Simulation summary

formula & symmetry & system & functional & result \\
\hline
HfPdSi2 & Pmc21, no. 26 & - & r2SCAN+rVV10+SOC & average DOS within approximately ±0.2 eV of the Fermi level 0.466 states/eV per atom \\
LaSb2 & P21/c, no. 14 & (010) surface, 3.6 Å film & GGA-PBEsol & work function 3.5 eV \\
MnIr2Al4 & - & (0001) film, about 13 Å thick (on the ordered crystal's own axes) & HSE03 & work function 4.0 eV \\
ordered Mg1.5Zn1.5La & R3m, no. 160 & nickel-on-zinc substitution (Ni_Zn) (site 1 of 3), 1 in 12 & GGA-PBEsol & average DOS within approximately ±0.4 eV of the Fermi level 0.483 states/eV per atom \\